With HSE06, we obtain for a (100)-oriented film of Au1 Ni2 Zn1 (thickness: approx. 8 Å, indexing: ordered cell) (remark: doubtful: the cells may be in different spin or electronic states, so their differences needn't come from the stated change) an E<sub>vac</sub> − E<sub>F</sub> of 4.90 eV.
Calculations on the (101) facet of Co1 Pd1 Zr4 in P4/mcc (6.2 Å thin film) with SG4 yield an E<sub>vac</sub> − E<sub>F</sub> of 3.53 eV.
Calculations on the (100) surface of SrCuZn3 in Cmcm (6.0 Å film) with HSE06 yield an E<sub>vac</sub> − E<sub>F</sub> of 3.35 eV.
Calculations on the (11-20) surface of RuCoPbO6 in P312 (7.6 Å film) with GGA-PBEsol (remark: doubtful) yield an E<sub>vac</sub> − E<sub>F</sub> of 6.02 eV.